We ran DFT-r2SCAN on a Zr2ScN3(101) slab (No. 62) and found that its WF is 2.0 eV.

We ran DFT-r2SCAN on a Fe2Nb(210) slab (No. 227) and found that its WF is 3.9 eV.

When the (01-12) surface of Sb8Te (P-3m1) is calculated with r2SCAN+D4, the WF is 4.4 eV.

We ran DFT-r2SCAN on the (31-2) surface of Co7Al3 (C2/m) and found that its WF is 4.8 eV.

We ran DFT-r2SCAN on a Mo4C3(0001) slab (No. 194) and found that its WF is 4.7 eV.

When the (010) surface of MgTiTa2Mo2O12 (Cmmm) is calculated with r2SCAN+rVV10, the WF is 4.3 eV.

We ran DFT-r2SCAN on an AlFe2(11-20) slab (No. 164) and found that its WF is 4.7 eV.

When a PtCs2Ge2(110) slab (No. 63) is calculated with r2SCAN+rVV10, the WF is 1.6 eV.

When the (110) surface of MgRuAl2 (Fm-3m) is calculated with DFT-r2SCAN, the WF is 3.9 eV.

When a Zn2Au4Sr(211) slab (No. 139) is calculated with DFT-r2SCAN, the WF is 3.8 eV.

We ran DFT-r2SCAN on the (010) surface of CoAlGeO5 (Cc) (no spin) and found that its WF is 5.8 eV.

When a V3O(210) slab (No. 136) is calculated with DFT-r2SCAN, the WF is 3.9 eV.